Calculated properties

single Ta adatom on free-standing pristine monolayer 1H-MoS2 under 2% biaxial tensile strain | HSE06+rVV10 on r²SCAN+rVV10 geometries (remark: the same calculation in r2SCAN+rVV10 missed its lab check; a lower state that displaces an atom of the sheet isn't counted) | E_ads at the most favorable site, referenced to the isolated atom, positive for binding: 4.76 eV
HfSiO4 [I4_1/amd], Si–H complex (Si_Hf–H_i), most stable geometry for each charge state | DD-r²SCAN (remark: the supercell may bias an open shell's anisotropy; not checked against measurements) | dΔE_f/dε for (001) in-plane biaxial strain (positive in tension), q = +2, εF = 0 at the VBM: 262 meV/% | strain derivative of the defect formation energy for uniaxial stress along [100] (tensile strain positive), charge state +2, EF at the VBM, minimum over defect orientations: 50 meV/% | max ∂E_form/∂ε for [100] uniaxial stress, tension positive, maximum taken over orientations, charge state q = +2, εF = VBM: 198 meV/%
short-circuited Mo(110)/wurtzite Al0.67Sc0.33N(0001)/Mo(110) capacitor, 8 cation planes thick, ordered alloy with zigzag chains of the rarer cation, bcc Mo strained to fit the film, single domain, with 1/3 O added for each outermost cation at its top interface, polarized toward the top interface | HSE06 band edges on the r²SCAN+rVV10 line-up (remark: this method missed its lab check; an interface reacted) | electron injection barrier at the electrode from which the polarization points away: 1.31 eV | Φn (P pointing toward the interface): 1.59 eV | p-type Schottky barrier with polarisation pointing away from the interface: 2.91 eV | Φp (P pointing toward the interface): 2.63 eV
amorphous 1:1:2 indium-gallium-zinc oxide, O atom (bonded to 2 In and 2 Zn; 2.73 Å from the defect) at interstitial H (charge -1; as H on metal; nearest metals Zn at 1.7 Å, Zn at 1.8 Å, Zn at 2.8 Å, Zn at 3.0 Å and In at 3.0 Å) | r2SCAN meta-GGA (remark: not checked against measurements; a learned potential made the glass; usually not the lowest form at this charge; without the cell's charged background, about 0.2 eV higher per unit of positive charge; with the core hole its sign may differ) | initial-state O 1s core-level binding energy shift relative to the O average in the defect-free film: -0.22 eV | initial-state oxygen 1s core-electron binding energy minus that of the same atom without the defect: -0.04 eV
perovskite CaTiO3 with 1 In for Ti and 1 interstitial H in 8 formula units, lowest arrangement found, stress-free, space group P1, pseudocubic axes a ≤ b ≤ c, single domain at 0 K and fixed strain | DFT-LDA (remark: the same calculation in r2SCAN+rVV10 missed its lab check; the cell is polar, so this may be a frozen ferroelectric's response; r2SCAN+rVV10 overestimates undoped CaTiO3's permittivity) | dielectric constant along b between fields of ±1 MV/cm: 101 | P_ind along b (E = 1 MV/cm, stiffer sense): 8.19 μC/cm2 | stored energy density at 1 MV/cm along the b axis for the stiffer field polarity: 3.50 J/cm³ | P(1 MV/cm) − P(0) along the softer sense of b: 9.44 μC/cm2 | volumetric capacitive energy density at 1 MV cm⁻¹ along b, for the field sign giving the larger induced polarization: 3.94 J/cm³
F diffusion into the Co/Si-terminated CoSi2(110) surface, weakest-bound atom of a 9.9 atoms/nm² F adlayer (8 per supercell), from its preferred adsorption site to its preferred subsurface site in the top 2.15 Å, others still adsorbed | rev-vdW-DF2 + harmonic transition-state theory (remark: not checked against measurements; the shallow and deep sites lie at nearly one depth; the layer reconstructs the surface, and other reconstructions may be lower; metastable, as a structure with a displaced host atom lies lower; the saddle leads to a state with another adatom moved) | base-10 logarithm of the rate constant in s⁻¹ at 200 °C: -22.4 | base-10 logarithm of the rate constant in s⁻¹ at 300 °C: -16.4 | base-10 logarithm of the rate constant in s⁻¹ at 400 °C: -12.1
H3PO4-facilitated water attack on cluster-modeled SiGe (SiH2(GeH3)-OH) with Si-O bond rupture in an aqueous medium, 3 additional explicit H₂O, etchant at 1 mol L⁻¹, associative reaction path | ωB97M-V/SMD//B3LYP-D4 (remark: this method missed its lab check) | ΔE_elec of the reactant complex vs. separated reactants: -39.6 kJ/mol | electronic energy of TS1 (Si–O bond formation and H transfer) relative to the separated reactants: 2.7 kJ/mol | electronic energy of the intermediate adduct with respect to the isolated reactants: -7.1 kJ/mol | electronic energy ΔEel of the second TS (H transfer with rupture of the Si–O bond) referenced to the infinitely separated reactants: -1.5 kJ/mol | E_elec(PC) rel. to isolated reactants: -40.4 kJ/mol
a-InGaZnO4 (cooling rate 3 K/ps), Ga atom (bonded to 4 O; 3.40 Å from the defect) at an O vacancy (charge +2; the missing O was bonded to 1 In and 1 Ga; nearest metals In at 2.3 Å, Zn at 2.9 Å, Ga at 3.1 Å, In at 3.2 Å and In at 3.3 Å) | LAK on r²SCAN geometries (remark: such values missed their lab check; a learned potential made the glass; includes a lasting rearrangement of the glass) | ⁷¹Ga quadrupole coupling constant (C_Q): 17.2 MHz
an O vacancy with added SH near the interface of amorphous SiO2 on amorphous InGaZnO4, 1.3 Å into the amorphous InGaZnO4 from interface 1 | HSE06 hybrid DFT (remark: one site in one model; the passivant doesn't stay bonded at the defect; this method missed its lab check) | A_iso(33S) of the atom with the highest spin population, q = +2: 23.7 MHz
GaN, Si–F complex (Si_Ga–F_i), charge 0, Cs symmetry, local vibrational mode: the 3rd highest of 10 found about its light atoms | RPBE at r²SCAN's lattice (remark: further local modes may be missing; may lie within the host's longitudinal optical band) | harmonic wavenumber: 768 cm-1
a single Al adatom on Ag(111) under 3% of biaxial compression | RPBE (remark: the same calculation in r2SCAN+rVV10 missed its lab check on metal adatoms) | Eb of the adatom relative to the free atom (negative = bound): -1.991 eV
beta-Ga2O3, Sb incorporated on the Ga sublattice (SbGa), charge +1, spin 1/2, on the Ga site with 6 O at a mean 2.00 Å, about Cs symmetry, nucleus: O with 3 Ga at 1.89 to 2.12 Å and 1 Sb at 2.17 Å, 2.17 Å from the atom with the most spin, mean of 2 alike | r²SCAN on HSE06 geometries (remark: this charge is never the stable one; in a test radical the isotropic part was over 25% off the all-electron value) | ¹⁷O hyperfine coupling (Axx + Ayy + Azz)/3: -98.7 MHz | A_dip(¹⁷O) (A∥ = A_iso + 2A_dip): -12.9 MHz
bare Co(0001), Ga atom (in C2H6Ga; bonded to 2 C, and to 3 Co of the surface) of the adsorbed product of the step GaMe3 → GaMe2* + Me*, coverage 1.19 per nm² | r²SCAN ΔSCF on r²SCAN+rVV10 geometries (remark: not checked against measurements; the product may have lower forms) | work-function-corrected Ga 2p3/2 core-level shift relative to Ga bonded to 3 C in gaseous GaMe3 (adsorbate-free surface Φ added): -1.98 eV | initial-state part of the Ga 2p3/2 shift (relative to Ga bonded to 3 C in gaseous GaMe3, after adding the adsorbate-free surface's work function): 1.15 eV | final-state (screening) part of the Ga 2p3/2 shift (relative to Ga bonded to 3 C in gaseous GaMe3, after adding the adsorbate-free surface's work function): -3.13 eV
amorphous La2Hf2O7, reaction Hf-O + H2 → Hf-H + H-O of one molecule with one Hf-O bond, at one 1.98 Å bond picked for a low transition state, with the attacked Hf bonded to 6 O, and the leaving O to 1 Hf and 2 La at angles of 106° and 128° to the bond | PBE0-D3(BJ) on r²SCAN+rVV10 geometries (remark: a learned potential made the glass) | theoretical band gap at Γ of the host cell before the molecule is added: 6.05 eV | theoretical Γ-point band gap of the supercell in the pre-reaction complex: 6.09 eV
monoclinic (P21/c) Hf0.25Zr0.75O2 with Y on 6.25% of the cation sites and compensating vacancies on 1.56% of the O sites, stress-free, one quasi-random Zr23Hf7Y2O63 cell | r²SCAN+rVV10 (remark: not checked against measurements) | theoretical E_gap (counting any defect levels): 4.07 eV
amorphous In-Ga oxide (In:Ga = 1:5), O atom (neighbours Ga at 1.85 Å (which has 5 O), Ga at 1.88 Å (5 O), Ga at 1.94 Å (4 O); 2.62 Å from the defect) at an O vacancy (charge 0; the missing O was bonded to 3 Ga; nearest metals Ga at 1.5 Å, Ga at 1.6 Å, Ga at 2.1 Å, Ga at 3.3 Å and Ga at 3.4 Å) | HSE06 on r²SCAN geometries (remark: such values missed their lab check; a learned potential made the glass) | C_Q (e²qQ/h) of ¹⁷O: 6.20 MHz | EFG asymmetry parameter η: 0.39